We ran r2SCAN+rVV10 on BiInS3 in P21/m and found that its volume per atom is 25 A^3/atom.